Calculated properties

RPBE//rev-vdW-DF2 predicts that the reaction Ru(tmm)(CO)3(g) + 6 Al(CH3)3(g) → RuAl6(s) + CH3CCH(g) + 1/2 C2H2(g) + 3 CO(g) + 1/2 H2(g) + 18 CH3(g) (tmm: trimethylenemethane) (remark: this method missed its lab check, putting depositions too far uphill) has a ΔEel for the reaction of 32.43 eV, a free energy of reaction, ΔGr, at 200 °C and a partial pressure of 1 bar for each gas of 20.23 eV, a free energy of reaction, ΔGr, at 300 °C and a partial pressure of 1 bar for each gas of 18.07 eV and a free energy of reaction, ΔGr, at 400 °C and a partial pressure of 1 bar for each gas of 15.94 eV. ωB97X-D3(BJ) predicts that the reactant complex of the gas-phase ligand exchange SiH3N(CH3)2 + BCl3 → SiH2ClN(CH3)2 + BHCl2 (singlet) has a B-H internuclear distance for the bond formed in going from reactants to products of 3.06 Å and a B-H MBO (bond formed on reaction) of 0.00. LDA + Landauer transport predicts that (110)-twinned MnP-type NiSi with Si replaced by Mn at the twin boundary (solute coverage of 2.94 nm⁻²) (remark: the same calculation in r2SCAN missed its lab check on pure metals' clean boundaries; what a magnetic solute adds depends strongly on the functional; may not be converged) has a RA_↑ of 3.19 fΩ m² and a spin-resolved specific resistance (spin down) of 3.23 fΩ m². LAK on r2SCAN geometries gives an O atom (bonded to 4 Ga; to 3 Ga without the defect; 3.40 Å from the defect) at an O vacancy (charge +2; the missing O was bonded to 3 Ga; nearest metals Ga at 2.1 Å, Ga at 2.4 Å, Ga at 3.0 Å, Ga at 3.2 Å and Ga at 3.5 Å) in amorphous Ga2O3 (remark: such values missed their lab check; a learned potential made the glass; the structure isn't a minimum in HSE06; includes a lasting rearrangement of the glass) a ¹⁷O C_Q of 3.60 MHz. LC-ωPBE gives oxygen vacancy near the interface of silicon (001) with Si4O5N2 (4.7 Å into the amorphous Si4O5N2 from interface 1, total charge 0, reaction: among the atoms of Si-Si + a free H atom, a step that forms Si-H) (remark: one path at one site in one model; the start was held apart, and is no minimum; not checked against measurements) a reaction energy (negative = exothermic) of -3.44 eV. CCSD(T)//ωB97X-D3(BJ) gives the gas-phase dissociative electron attachment e⁻ + BH(NEt2) → B(NEt2) + H⁻ (remark: not checked against measurements) an Eth (thermochemical, 0 K) of 2.17 eV. B3LYP-D4/C-PCM with 12 explicit outer waters predicts that aqueous [CoF(H2O)5]⁺ (octahedral, quartet) has an average cobalt–fluorine bond length of 2.086 Å, a d_avg(Co–OH₂) of 2.138 Å, a H-bond count with outer waters (solute as donor) of 10 and a nHB accepted from outer-shell waters of 6. GGA-PBEsol gives pseudomorphic Nb/W(100) (remark: the same calculation in r2SCAN+rVV10 missed its lab check on wetting; the program warned about an electronic state) a monolayer binding energy per adatom, relative to atoms in vacuum, for the first ML (> 0 if bound) of 8.58 eV. r2SCAN+rVV10 gives the etch step Br2(g) → Br (on 1 Ga) + Br (on 1 N) (Br2 breaking its Br-Br bond) on bare GaN(10-10) (0.99 nm² cell) (remark: not checked against measurements; a lower path may exist) a forward barrier from the adsorbed state of 0.09 eV, a transition-state energy minus the sum of the isolated reactant energies of -1.26 eV and a backward activation energy Ea,b of 0.88 eV. ωB97X-D3(BJ) gives gaseous AlMe(OEt)⁺ (singlet, cation of: ethoxo(methyl)aluminium) a distance between the central Al atom and a coordinating C atom of 1.902 Å, an Al–O interatomic distance of 1.598 Å and a ∠C–Al–O of 179 deg. HSE predicts that the C_S substitution with a neighbouring V_S on the far side of free-standing 1L 2H-WS2 (remark: a lower bound, as the guest's own compounds aren't counted; not checked against measurements) has a neutral formation energy, W-rich, with C from graphite of 3.00 eV and a neutral formation energy, S-rich, with C from graphite of 5.74 eV. r2SCAN+rVV10 predicts that the band of the Si-H stretch of SiH bonded to three Si (2 modes per cell) at the reacting site before the step Cl* + H* → HCl(g) (at two bonded surface atoms (Si-Cl and Ge-H)) on otherwise H-covered Si(110) (1.3 nm² cell) has a harmonic band position averaged over modes with intensities as weights of 2178 1/cm, an anharmonic frequency (Morse estimate) of 2099 1/cm and a harmonic frequency ω of the deuterated analog (D for H) of 1566 1/cm. DD-RSH-CAM gives interstitial F in MgO [Fm-3m] (remark: a lower state may be missing; the guest may have taken a host atom's site; a further charge may be stable; this method missed its lab check) a highest stable defect charge state of 1 e. PBE0-D3(BJ)/SMD//B3LYP-D4 gives the aqueous oxidation of the Ge-H bond of Ge(SiH3)3-H (a cluster model of SiGe) by HO2⁻ (3 further explicit waters, etchant at 1 mol/L, one-step oxidation) (remark: this method missed its lab check; ωB97M-V's barriers for Ge and SiGe are far above those from measured etch rates) a maximum Gibbs energy rise from the reactants or any minimum to a later transition state at 25 °C of 101.2 kJ/mol and a lg(k/s⁻¹) per bond from Eyring theory at 25 °C and c(etchant) = 1 mol/L of -4.9. ωB97M-V//PBE0-D3(BJ) predicts that the gas-phase reaction Mg(EtCp)2 + NH3 → Mg(EtCp)(NH2) + EtCpH (remark: not checked against measurements) has an enthalpy change of the reaction at 298 K of 94.5 kJ/mol, a ΔrG (298 K, 1 bar) of 75 kJ/mol, a ΔrG (500 K, 1 bar) of 62 kJ/mol and a ΔrG (700 K, 1 bar) of 48 kJ/mol. ωB97M-V//ωB97X-D3(BJ) predicts that the gas-phase dissociative ionization e⁻ + Ir(iPr-amd)(CO) → Ir(CO) + iPr-amd⁺ (rearranged) + 2 e⁻ (iPr-amd: N,N'-diisopropylacetamidinato) (remark: not checked against measurements) has an Eth (thermochemical, 0 K) of 9.11 eV. r2SCAN+rVV10 gives wz-AlN with a cation-site B concentration of 4.17% (cell and ions relaxed to zero stress, single Al46B2N48 SQS cell) a mass density ρ of 3.294 g/cm3, an effective polar phonon frequency for E ⊥ c of 674 1/cm and a c-axis effective polar phonon wavenumber of 625 1/cm. HSE predicts that the nitrogen-on-oxygen substitutional defect in In2O3 (amorphous) (relative to half a molecule each of N2 and O2, electron chemical potential at the CBM, O site originally bonded to In at 2.07, 2.08 and 2.14 Å) (remark: a learned potential made the glass; not checked against measurements, and a related check on crystals missed; one site in one model) has a formation energy in charge state +1 of 5.06 eV and a formation energy in charge state -1 of 4.65 eV. PBEsol + harmonic transition-state theory on rescaled r2SCAN geometries and vibrations gives migration of the Br interstitial in Ru [P63/mmc] (highest-D direction, (001) in-plane) (remark: not checked against measurements; the small cell strains the interstitial, raising its energy; the small cell strains the saddle, raising its energy; most of the impurity would be trapped at vacancies, so a measured diffusivity would be lower) a log₁₀ D (D in m²/s) at 100 °C of -14.6, a log₁₀ D (D in m²/s) at 400 °C of -11.0, a log₁₀ D (D in m²/s) at 800 °C of -9.3, an activation energy for diffusion from the Arrhenius slope at 400 °C of 0.60 eV and a log₁₀ of the diffusivity prefactor in m²/s at 400 °C of -6.5. r2SCAN on r2SCAN+rVV10 geometries predicts that a Zr atom (bonded to 4 Cl, and to O of the surface) of intact adsorbed ZrCl4 on TiN(111), with a full layer of O in the places of the next N, and H on one O in three (coverage 1.08 per nm²) (remark: an idealized termination) has a ground-state q_Bader(Zr) of 2.43 e, a Bader charge of Zr with the core hole (hole charge included) of 2.18 e and a Bader electrons gained by the adsorbate upon core-hole creation (overestimates the charge transfer) of 0.96. r2SCAN+rVV10 predicts that initially bare Cu(110), after adsorbing 2.8 F per nm² (0.72 nm² cell) has an average Bader charge, before surface modification, on surface Cu atoms that receive 1 added F of 0.00 e, a mean atoms-in-molecules (AIM) Bader charge after the modification for surface Cu having 1 added F in its coordination shell of 0.29 e, a dbb(Cu–Cu), mean over intact back bonds, before modification, surface Cu bonded to 1 added F of 2.474 Å and a mean d(Cu–Cu) of intact back bonds, post-modification, surface Cu with 1 added F of 2.519 Å. r2SCAN+rVV10 gives N2O adsorbed on α-cristobalite SiO2(101) with 4.9 Si-CH3 per nm² (coverage 0.61 per nm², intact) (remark: at best metastable, as a reacted form is lower in r2SCAN+rVV10) a deformation energy of the substrate of 0.01 eV, a deformation energy of the adsorbate of 0.00 eV, an interaction energy of adsorbate and substrate frozen in their adsorbed geometries of -0.25 eV, a nonlocal correlation contribution to the adsorption energy (dispersion) of -0.15 eV, a ΔZPE_ads of 0.02 eV and a highest harmonic wavenumber of the adsorbate of 2342 1/cm. DFT-LDA gives a perovskite SrTiO3/CaTiO3 (111) superlattice (P-1 structure, 2/2 cation layers per period, no external stress, a ≤ b ≤ c in pseudocubic notation) (remark: not checked against measurements) a unit-cell dimension a of 3.805 Å, a unit cell parameter b of 3.816 Å, a c-axis length of 3.817 Å, a formula-unit volume of 55.43 Å³, an average M–X–M angle between connected octahedra of 160.2 deg and a maximum lattice angle deviation from 90° of 0.3 deg. rev-vdW-DF2//r2SCAN+rVV10 predicts that the reaction Co(acac)2* → Co(acac)2(g) at the added Co atom (originally bonded to 3 Co) on Co(0001) with an adatom (1.31 nm² cell) (remark: not checked against measurements; a state may be metastable; another spin state is close in energy; crowded by its periodic images) has an etch product desorption energy of 2.76 eV. GGA-PBEsol gives interstitial F in rutile SnO2 [P42/mnm] (in the lowest form on its migration path) (remark: not checked against measurements) a minimum principal component of the elastic dipole tensor, charge state -1, Fermi level at the valence band maximum (positive for expansion) of 1.1 eV, an intermediate principal value of the elastic dipole tensor (positive = expansive) for charge state -1, Fermi level at the VBM of 2.0 eV and a largest principal value of the elastic dipole tensor in charge state -1 with the Fermi level at the VBM (positive for lattice expansion) of 3.9 eV. binary-encounter-Bethe (BEB) theory on Hartree-Fock orbitals with an ωB97M-V threshold gives gaseous W(O)H (name: hydridooxotungsten) (remark: not checked against measurements; Hartree-Fock's electronic state may differ from DFT's) a Maxwellian electron-impact ionization rate coefficient at Te = 2 eV of 2.7e-16 m³/s, a Maxwellian electron-impact ionization rate coefficient at Te = 3 eV of 1.9e-15 m³/s, a Maxwellian electron-impact ionization rate coefficient at Te = 5 eV of 1.1e-14 m³/s and a Maxwellian electron-impact ionization rate coefficient at Te = 10 eV of 5.1e-14 m³/s. r²SCAN predicts that an O atom (bonded to 3 Ga and 1 Zn; 2.75 Å from the defect) at an O vacancy (charge +2; the missing O was bonded to 1 In, 2 Ga and 1 Zn; nearest metals Ga at 2.3 Å, In at 2.4 Å, Ga at 2.5 Å, Ga at 2.8 Å and Zn at 2.9 Å) in amorphous InGaZnO4 (remark: such values missed their lab check; a learned potential made the glass) has a ¹⁷O C_Q of -3.08 MHz and an asymmetry parameter of the nuclear quadrupole interaction of 0.56. transition-state theory on HSE06-D3(BJ)//r2SCAN+rVV10 gives the etch step CF3I(g) → CF3 (on 1 O and 1 Ti) + I (on 1 Ti) (CF3I breaking its C-I bond) on adsorbate-free rutile-type TiO2(110) (cell area 1.15 nm²) (remark: not checked against measurements; sensitive to the slab's thickness) a log10 of the rate in s⁻¹ at which a free site reacts over the barrier with the gas at 1 Torr, 250 °C of -13.3, a log10 of the rate in s⁻¹ at which a free site reacts over the barrier with the gas at 1 Torr, 600 °C of -7.2, a log10 of the surface reaction rate constant in s⁻¹ at 25 °C, from the adsorbed state of -24.7, a log10 of the surface reaction rate constant in s⁻¹ at 250 °C, from the adsorbed state of -8.7 and a log10 of the surface reaction rate constant in s⁻¹ at 600 °C, from the adsorbed state of -0.1. r2SCAN+rVV10 predicts that wurtzite MgO with 4 Be for Mg in 16 formula units (one quasirandom arrangement, vanishing stress tensor, sp. gr. P1) (remark: not checked against measurements; the wurtzite cell's phonons weren't tested) has an average bond length dav of Mg of 1.957 Å, an effective number of nearest neighbors around Mg of 4, an average bond length dav of Be of 1.699 Å and an effective number of nearest neighbors around Be of 3.9. r2SCAN+rVV10//rev-vdW-DF2 gives the reaction cyclo[CCHCHCHCH]* → CHCHCHCHC* on Mo(321) (remark: not checked against measurements) an energy of reaction with all species adsorbed separately of -0.57 eV. GGA-PBEsol predicts that migration of the Sn interstitial in beta-Si3N4 (path: the lowest for long-range travel along one line, charge +2) (remark: not checked against measurements) has a lowest principal value of the migration dipole tensor, P_saddle − ⟨P_ground⟩ with the ground state averaged over its orientations (positive when it dilates the lattice) of -0.2 eV, a second-largest eigenvalue of the migration dipole tensor P_sad − ⟨Pgs⟩, ground state averaged over its orientations, positive sign for dilation of 0.5 eV and a ΔP_max, largest principal elastic dipole of the transition state after subtracting the orientation-averaged ground-state dipole (positive for dilatation of the crystal) of 0.5 eV. HSE gives interstitial H near the a-ZrO2/a-Al2O3 interface (host a-ZrO2, depth from interface 1: 2.8 Å, bonded neighbors: 1 O at q = +1, 2 Zr at q = -1) (remark: one site in one model; its depth differs with its charge; this method missed its lab check; includes rebonding) a mass-weighted structural difference between the equilibrium geometries in charge states +1 and -1 of 9.5 amu^½ Å.